Crystal & Symmetry & System & Theory & Result \\
\hline
Mg2O4SnZn & P2/m, No. 10 & 8 GPa & DFT-HSE06 & calculated smallest direct gap 1.917 eV \\
Mg3Hg2Te5 & I-4m2 & - & DFT-PBEsol & elastic constant C13 33.15 GPa; elastic constant C33 46.23 GPa; elastic constant C44 17.35 GPa; Poisson's ratio (Hill average) 0.353; longitudinal speed of sound in a polycrystal 3.178 km/s; transverse speed of sound in a polycrystal 1.515 km/s \\
AgPo2Y & Fd-3m, No. 227 & - & DFT-r2SCAN & volume 31.5 Å³/atom \\
MnPt9Zr2 & P4/mmm, No. 123 & - & HISS & calculated band gap 0.00 eV \\
MnPd4 & P-1, No. 2 & - & PBEsol+DMFT & largest lasting moment of a d shell in the paramagnet 4.141 μB; largest instantaneous moment of a d shell 4.213 μB \\
BrCsI2Sn perovskite & P4/mmm, No. 123 & - & MACE-MPA-0 (machine-learned potential) & transverse speed of sound in a polycrystal 1.409 km/s; elastic Debye temperature 130.1 K \\
ordered In0.5Sc0.5N & P-6m2, No. 187 & - & DFT-PBEsol & energy relative to the P-3m1 order with 50% unlike pairs 33.30 meV/atom \\
Al4As4InSb & I-4m2, No. 119 & +2.4% (001) biaxial strain, out-of-plane dimension fixed & DFT-r2SCAN & electron effective mass 0.10 m_e \\